With hybrid DFT (HSE06), we obtain for trigonal Cu₂LaSb₂Zr (P3̄m1, #164) (lattice parameters set to LaZrPd₂Sb₂ values) an average DOS within approximately ±0.2 eV of the Fermi level of 0.365 states/eV per atom.
Calculations on cubic Mn₄TaTi (F4̄3m, #216) with mBEEF (remark: doubtful) yield an average DOS within approximately ±0.2 eV of the Fermi level of 0.642 states/eV per atom, a near-EF spin polarization of 30.35 % and a largest atomic spin magnetic moment of 1.805 μ_B.
Calculations on trigonal AsB₄N₂P (P3m1, #156) (6 GPa) with TM yield an average DOS within approximately ±0.2 eV of the Fermi level of 0.091 states/eV per atom.
With DFT-PBEsol, we obtain for orthorhombic BaCdPtSn₂ (Imm2, #44) an average DOS within approximately ±0.2 eV of the Fermi level of 0.457 states/eV per atom, a Voigt–Reuss–Hill shear modulus of 22.95 GPa, a Young's modulus (Voigt–Reuss–Hill average) of 61.60 GPa, a νH of 0.342, an aggregate compressional wave velocity VP of 3.316 km s⁻¹ and a polycrystalline transverse sound velocity of 1.624 km s⁻¹.
With DFT-PBEsol, we obtain for monoclinic P₂SeVY₄ (P2/m, #10) an average DOS within approximately ±0.2 eV of the Fermi level of 0.461 states/eV per atom, a near-EF spin polarization of 21.72 %, a Voigt–Reuss–Hill shear modulus of 35.46 GPa, a Young's modulus (Voigt–Reuss–Hill average) of 91.98 GPa, a largest atomic spin magnetic moment of 3.111 μ_B and a νH of 0.297.
With DFT (LDA), we obtain for tetragonal AgScY₂ (P4mm, #99) (lattice parameters set to Y₂ScZn values) an average DOS within approximately ±0.2 eV of the Fermi level of 1.412 states/eV per atom and a ⟨vF⟩ of 2.395 10⁵ m/s.
Calculations on orthorhombic MoSiTa (Ima2, #46) with TM yield an average DOS within approximately ±0.2 eV of the Fermi level of 0.772 states/eV per atom.
With hybrid DFT (HSE06), we obtain for YZn5Sb (P4/mmm) an average DOS within approximately ±0.2 eV of the Fermi level of 0.349 states/eV per atom, a Voigt–Reuss–Hill shear modulus of 30.37 GPa, a Young's modulus (Voigt–Reuss–Hill average) of 77.42 GPa, an elastic stiffness c11 of 82.78 GPa, an elastic stiffness c12 of 51.12 GPa and an elastic stiffness c13 of 33.13 GPa.
Calculations on trigonal Pt₂S₂Te₄Zr (P3m1, #156) (+1.5% biaxial strain parallel to (0001)) with DFT (LDA) yield an average DOS within approximately ±0.2 eV of the Fermi level of 0.413 states/eV per atom, an energy difference ΔE with respect to the unstrained lattice of 4.760 meV atom⁻¹ and a mean biaxial stress (tension positive) of 2.286 GPa.
With r2SCAN+rVV10, we obtain for tetragonal AlPt₂Rh (P4/mmm, #123) an average DOS within approximately ±0.2 eV of the Fermi level of 0.614 states/eV per atom and a ⟨vF⟩ of 5.292 10⁵ m/s.
With DFT-PBEsol, we obtain for monoclinic C₂MoSc₂ (C2/c, #15) an average DOS within approximately ±0.2 eV of the Fermi level of 0.534 states/eV per atom, a Voigt–Reuss–Hill shear modulus of 104.7 GPa, a Young's modulus (Voigt–Reuss–Hill average) of 255.8 GPa, a νH of 0.222, an aggregate compressional wave velocity VP of 7.582 km s⁻¹ and a polycrystalline transverse sound velocity of 4.534 km s⁻¹.
Calculations on orthorhombic CuNiRuTa (Pmmm, #47) (lattice parameters set to TaRuPtCu values) with r2SCAN+rVV10 yield an average DOS within approximately ±0.2 eV of the Fermi level of 0.239 states/eV per atom and a largest atomic spin magnetic moment of 0.000 μ_B.
Calculations on La2PtAu (P4/mmm) with DFT (r2SCAN) (remark: doubtful) yield an average DOS within approximately ±0.2 eV of the Fermi level of 0.948 states/eV per atom and a ⟨vF⟩ of 4.406 10⁵ m/s.
Calculations on TaAgZn2 (P4mm) with DFT-PBEsol yield an average DOS within approximately ±0.2 eV of the Fermi level of 0.324 states/eV per atom, a ⟨vF⟩ of 6.897 10⁵ m/s, a Voigt–Reuss–Hill shear modulus of 60.95 GPa, a Young's modulus (Voigt–Reuss–Hill average) of 159.5 GPa, an elastic stiffness c11 of 231.9 GPa and an elastic stiffness c12 of 94.45 GPa.
With DFT (r2SCAN), we obtain for L12 InNi₃ an average DOS within approximately ±0.2 eV of the Fermi level of 0.689 states/eV per atom, a ⟨vF⟩ of 2.979 10⁵ m/s, a near-EF spin polarization of -64.24 % and a largest atomic spin magnetic moment of 0.354 μ_B.
With hybrid DFT (HSE06), we obtain for RbK3N4F2 (Cm) (at 5 GPa) an average DOS within approximately ±0.2 eV of the Fermi level of 0.333 states/eV per atom.
With optB88-vdW, we obtain for orthorhombic MoNb₃Ru₂ (Cmmm, #65) an average DOS within approximately ±0.2 eV of the Fermi level of 0.807 states/eV per atom.
Calculations on tetragonal AuCuZn₄ (P4/mmm, #123) with r2SCAN+rVV10 yield an average DOS within approximately ±0.2 eV of the Fermi level of 0.213 states/eV per atom.
Calculations on orthorhombic Cu₂NiRh (Pmm2, #25) with hybrid DFT (HSE06) yield an average DOS within approximately ±0.2 eV of the Fermi level of 0.347 states/eV per atom, a near-EF spin polarization of -27.13 % and a largest atomic spin magnetic moment of 1.080 μ_B.
Calculations on Z-phase CrNTa (P4/nmm, #129) (+0.75% biaxial strain parallel to (001)) with rMGGAC yield an average DOS within approximately ±0.2 eV of the Fermi level of 0.360 states/eV per atom.
Calculations on hexagonal Ag₃CaSi₂ (P6/mmm, #191) with DFT-PBEsol yield an average DOS within approximately ±0.2 eV of the Fermi level of 0.462 states/eV per atom, a Voigt–Reuss–Hill shear modulus of 30.19 GPa, a Young's modulus (Voigt–Reuss–Hill average) of 80.96 GPa, an elastic stiffness c11 of 121.3 GPa, an elastic stiffness c12 of 68.15 GPa and an elastic stiffness c13 of 55.61 GPa.
With DFT (LDA), we obtain for YNiGe (P63/mmc) (on the lattice of YNiSi) an average DOS within approximately ±0.2 eV of the Fermi level of 0.910 states/eV per atom and a largest atomic spin magnetic moment of 0.000 μ_B.
Calculations on D03 Fe₃Si with LAK yield an average DOS within approximately ±0.2 eV of the Fermi level of 0.815 states/eV per atom, a ⟨vF⟩ of 3.572 10⁵ m/s, a near-EF spin polarization of -60.09 % and a largest atomic spin magnetic moment of 2.753 μ_B. Experiment gives it an ordered moment of 2.2 μB (DO3, for Fe, B site).
Calculations on tetragonal CaGeN (P4/nmm, #129) with HISS yield an average DOS within approximately ±0.2 eV of the Fermi level of 0.139 states/eV per atom.